First-principles data

| Crystal | System | Functional | Remark | Quadrupole coupling C_Q of ⁶⁷Zn [MHz] |
|---|---|---|---|---|
| amorphous InGaZnO4 | Zn atom (bonded to 4 O; to 5 O without the defect; 3.78 Å from the defect) at an O vacancy holding two H (charge +2; as one H on metal and a hydroxyl; the missing O was bonded to 2 In, 1 Ga and 1 Zn; nearest metals In at 2.0 Å, Zn at 2.1 Å, Ga at 2.3 Å, In at 2.8 Å and Zn at 3.2 Å) | HSE06 on r2SCAN geometries | such values missed their lab check; a learned potential made the glass | -24.2 |